Computed values

| Compound | Space group | System | Method | Remark | Formation energy [eV] |
|---|---|---|---|---|---|
| SnSi11 | P-4m2 | V_{Si}^{0} center (site 6 of 6), Sn-rich limit, 24-atom supercell | PET-OMat-S (machine-learned potential) | - | 3.39 |
| ordered Ta0.5Nb0.5N | Imm2 | V_{Ta}^{0} center, supercell size: 32 atoms, reference: pure elements | PBE | - | 3.38 |
| Ti2CoNiSi2 | Pmn21 | V_{Si}^{0} center (next to 1 Co, 3 Ni and 5 Ti), supercell size: 24 atoms, reference: pure elements | r2SCAN | doubtful: it includes the strain energy of another functional's geometry | 3.81 |
| Cd3MgSe4 | R-3m | neutral Cd vacancy (site 1 of 2), 32-atom cell, from the pure elements | SevenNet-l3i5 (machine-learned potential) | - | 1.91 |
| Mg3Zn2S5 | I4/mmm | neutral Mg vacancy (site 2 of 2), 50-atom cell, from the pure elements | PBEsol | - | 4.80 |
| ordered Ge0.25Si0.75 | P3m1 | V_{Si}^{0} center (next to 3 Ge and 1 Si), Ge-rich limit, 36-atom supercell | LDA | - | 2.60 |
| ordered Ta0.25Nb0.75N | Pmm2 | V_{Ta}^{0} center, supercell size: 32 atoms, reference: pure elements | r2SCAN | - | 2.08 |
| Sc2Pt3Si2 | Pbam | neutral Si interstitial, 28-atom cell, from the pure elements | PBE | - | 3.03 |
| WSeTe | P-6m2 | Te_{W}^{0} center (next to 6 Se), supercell size: 36 atoms, reference: pure elements | PET-OMat-S (machine-learned potential) | doubtful: it includes the strain energy of another functional's geometry | 3.99 |
| ordered SnS1.75Se0.25 | Pm | V_{Sn}^{0} center (site 3 of 4), supercell size: 24 atoms, reference: pure elements | PET-OMat-S+D3(BJ) (machine-learned potential) | - | 4.10 |
| TiNbB2 | Amm2 | V_{Nb}^{0} center, supercell size: 28 atoms, reference: pure elements | AM05 | doubtful: it includes the strain energy of another functional's geometry | 5.59 |
| AlB3N4 | Pm | V_{N}^{0} center (site 1 of 4), supercell size: 32 atoms, reference: pure elements | PET-OMat-S (machine-learned potential) | doubtful: it includes the strain energy of another functional's geometry | 5.55 |
| HfZrSi2O8 | Pm | O_{i}^{0} center, supercell size: 24 atoms, reference: pure elements | r2SCAN | doubtful: it includes the strain energy of another functional's geometry | 1.38 |
| Al6As5Sb | P3m1 | As_{i}^{0} center, supercell size: 36 atoms, reference: pure elements | revPBE+D3(BJ) | doubtful: it includes the strain energy of another functional's geometry | 2.41 |
| Cu3Ga | P63/mmc | V_{Ga}^{0} center, Ga-rich limit, 24-atom supercell | r2SCAN | doubtful: it includes the strain energy of another functional's geometry | 1.94 |
| Hf4CN3 | R-3m | V_{Hf}^{0} center (next to 6 N), supercell size: 32 atoms, reference: pure elements | PBEsol | - | 2.98 |